First-principles data

TASK run on interstitial O near the interface of amorphous SiO2 on amorphous InGaZnO4 (model 2), 4.0 Å into the amorphous InGaZnO4 from interface 2, bonded to 2 In + 1 Zn at charge +2, bonded to 2 In + 1 Zn at charge -2 (remark: one site in one model; a metastable level in HSE06; the defect moves or rebonds away from this site; not converged with the cell's size; its depth differs with its charge; the same calculation in HSE06 missed its lab check) finished: (0/-1) charge transition level above the a-InGaZnO₄ VBM = 1.29 eV
r2SCAN + T-matrix and Boltzmann transport run on β-N₄Si₃ [No. 176], rhodium on the silicon site (Rh_Si), q = +1, defect density 1×10²⁰ cm⁻³, without phonon-carrier scattering, orientational average (remark: this method missed its lab check on dopants that give free carriers; may not be converged in the phonon mesh; this method makes the pure crystal's conductivity far too high) finished: LTC at room temperature with the defect modelled solely by its mass difference ΔM = 94.5 W m⁻¹ K⁻¹
ωB97M-V//ωB97X-D3(BJ) run on gas-phase dissociative electron attachment e⁻ + MnCp(CO)(NH3) → Mn(CO)(NH3)⁻ + Cp (remark: not checked against measurements; a ground state's spin is unsure; spin-contaminated) finished: thermodynamic threshold (T = 0 K) = 3.07 eV
DFT-r2SCAN run on Be-doped cubic BN (F-43m) with 6.25% of the B sites substituted (5.3×10²¹ cm⁻³), host at its undoped r2SCAN lattice constants, with an ordered array of neutral impurities (remark: the same calculation in HSE06 missed its lab check) finished: Δm*_opt/m*_opt due to SOC (undoped host, rigid bands, same p) = 0.0 %
binary-encounter-Bethe (BEB) theory on G0W0 levels//ωB97X-D3(BJ) run on gaseous SiMe2(NEt2), name: (diethylamido)dimethylsilicon (remark: not checked against measurements) finished: electron kinetic energy at the ionisation cross-section peak (E_peak) = 70 eV
PBEsol ΔSCF on r2SCAN+rVV10 geometries run on bare wurtzite ZnO(10-10), C atom (in C6H14N; bonded to 3 H and C; one of 4 alike) of the adsorbed product of the step SiH3* → SiH2* + H* (earlier: SiH3(NiPr2) dissociates at its bond to NiPr2), coverage 0.75 per nm² (remark: its lab check passed, but had no case like this; the product may have lower forms) finished: C 1s binding energy (referenced to the vacuum level of the adsorbate-free surface, calibrated to one measured line) = 289.28 eV
rev-vdW-DF2 run on indium replacing one tantalum atom 3.3 Å below the nitrogen-terminated (101̄1) face of ε-phase TaN (remark: this method missed its lab check on pure metals) finished: In-on-Ta defect formation energy E_f (chemical potentials: gas-phase InH₃ − 3/2 H₂ for In, elemental solid for Ta) = 2.30 eV
HSE06 on r2SCAN geometries run on amorphous In-Ga oxide (In:Ga = 1:5), O atom (bonded to 3 Ga at 1.83 to 2.04 Å) (the lower in coupling of 2 such), defect-free, quenched sample 3 (remark: such values missed their lab check; a learned potential made the glass) finished: C_Q (e²qQ/h) of ¹⁷O = 5.71 MHz
r2SCAN on r2SCAN+rVV10 geometries run on Ge(100)-(2×1):H with H–Ge–Ge–H dimers, surface Ge atom (bonded to 3 Ge, and to Ti of the adsorbate; 0.2 Å above the adsorbate-free surface's top heavy atom) beside the adsorbed product of the step Ge-H* + Ti(NMe2)4 → Ge-Ti(NMe2)3* + HNMe2, surface coverage 0.78 nm⁻² (remark: the product may have lower forms) finished: initial-state Bader charge of Ge (no core hole) = -0.28 e, Bader charge on Ge in the core-hole state, including the charge of the hole = -0.54 e
HSE06 on r2SCAN geometries run on a-GaZnO (Ga:Zn = 1:5), Zn atom (bonded to 4 O; 3.54 Å from the defect) at interstitial H (charge -1; as a hydroxyl; nearest metals Zn at 2.4 Å, Zn at 2.6 Å, Zn at 2.7 Å, Zn at 2.7 Å and Zn at 2.7 Å) (remark: such values missed their lab check; a learned potential made the glass; metals trap two of the electrons, and in HSE06 such forms are almost never as stable as charge +1; includes a lasting rearrangement of the glass) finished: ⁶⁷Zn quadrupolar coupling constant C_Q = 31.9 MHz
PBEsol on r2SCAN geometries run on one extra Zn atom in phosphosilicate glass whose P:Si atomic ratio is 1:8, charge: 0, configurational average over supercells (remark: not checked against measurements; the glass is a bond-switching model) finished: E_m (10 Å, from lowest-energy site) = 1.57 eV
DFT-HSE06 run on monoclinic HfO₂ [No. 14], oxygen self-interstitial neighboring niobium on the hafnium site (Oᵢ–Nb_Hf), charge -2, spin 1/2, about C1 symmetry, nucleus: Hf with 7 O at 2.03 to 2.33 Å, 3.41 Å from the atom with the most spin finished: spin density integrated over the atom's Voronoi cell = 0.003 electrons, integrated d spin density inside the atomic PAW sphere = 0.003 electrons